DFT results

Compound & Space group & Case & Functional & Result \\
\hline
chalcopyrite copper indium sulfide & No. 122 & substitutional Ru on the In site (RuIn), 1/8 substitution & DFT (r2SCAN) & unit-cell edge length a 5.504 angstrom; c lattice constant 10.96 angstrom; doped-site bond distance d_avg, averaged over the 4 nearest neighbours 2.302 angstrom; atomic volume change ΔΩ/Ω_0 -2.134 % \\
sodium tetraselenophosphate & No. 160 & - & DFT (r2SCAN) & unit-cell edge length a 10.34 angstrom; c lattice constant 25.34 angstrom \\
La2AgAu3Sn4 & P-4m2 & - & DFT (r2SCAN) & unit-cell edge length a 4.646 angstrom; c lattice constant 11.35 angstrom \\
defect chalcopyrite manganese gallium selenide & - & substitutional Al on the Mn site (AlMn), 1/5 substitution & DFT (r2SCAN) & unit-cell edge length a 5.672 angstrom; c lattice constant 10.90 angstrom; doped-site bond distance d_avg, averaged over the 4 nearest neighbours 2.424 angstrom; atomic volume change ΔΩ/Ω_0 -0.527 % \\
rutile stannic oxide & - & substitutional Zr on the Sn site (ZrSn), 1/16 substitution & hybrid DFT (HSE06) & unit-cell edge length a 4.762 angstrom; c lattice constant 3.193 angstrom; doped-site bond distance d_avg, averaged over the 6 nearest neighbours 2.089 angstrom; atomic volume change ΔΩ/Ω_0 0.435 % \\
intermetallic Rh3Pb & No. 69 & - & DFT (r2SCAN) & unit-cell edge length a 5.738 angstrom; lattice parameter b 5.739 angstrom; c lattice constant 7.668 angstrom; volumetric mass density 13.57 g/cm3; average nearest-neighbor distance 2.791 angstrom; average distance from Pb to its 12 nearest neighbors 2.817 angstrom \\
ScInN2 (scandium indium nitride) & No. 160 & substitutional S on the N site (SN) (site 2 of 8), 1/24 substitution & DFT (r2SCAN) & unit-cell edge length a 3.270 angstrom; c lattice constant 63.50 angstrom; doped-site bond distance d_avg, averaged over the 6 nearest neighbours 2.473 angstrom; atomic volume change ΔΩ/Ω_0 2.120 % \\
Ga8Se3S5 & P3m1 & - & HSE06+D3 & unit-cell edge length a 3.649 angstrom; c lattice constant 32.16 angstrom \\
Pd2F5 (palladium fluoride) & No. 2 & substitutional S on the F site (SF) (site 2 of 3), 1/20 substitution & DFT (PBEsol) & unit-cell edge length a 5.033 angstrom; lattice parameter b 5.937 angstrom; c lattice constant 7.054 angstrom; doped-site bond distance d_avg, averaged over the 2 nearest neighbours 2.154 angstrom; atomic volume change ΔΩ/Ω_0 1.297 % \\
Cs2US4 (cesium uranium sulfide) & No. 139 & substitutional Nb on the U site (NbU), 1/5 substitution & DFT (PBEsol) & unit-cell edge length a 5.107 angstrom; c lattice constant 17.10 angstrom; doped-site bond distance d_avg, averaged over the 6 nearest neighbours 2.444 angstrom; atomic volume change ΔΩ/Ω_0 -2.079 % \\
intermetallic Mg5GaSn & No. 123 & - & DFT (r2SCAN) & unit-cell edge length a 4.634 angstrom; c lattice constant 7.181 angstrom \\
Cu2HgSiSe2Te2 & No. 42 & - & DFT (r2SCAN) & unit-cell edge length a 8.436 angstrom; lattice parameter b 8.491 angstrom; c lattice constant 11.29 angstrom \\